When the reaction MoCl5 → MoCl4* + Cl* at a full inhibitor layer of ethanol (bound by EtOH → C2H5O* + ½ H2; 4.2 per nm²) on bare Pt(111) (1.67 nm² cell) is calculated with r²SCAN+rVV10 (remark: not checked against measurements; the reference layer relaxed to a lower form), the reaction energy (from the separated reactants to the adsorbed products) is -1.36 eV.
We ran r²SCAN+rVV10//rev-vdW-DF2 on the surface reaction CH$_2$C(O)CHC(CH$_2$)O(ads) + O(ads) → CH$_2$C(O)CHC(CH)O(ads) + OH(ads) on Ru(10-11) (remark: not checked against measurements) and found that its reaction energy (each species adsorbed separately) is 0.68 eV.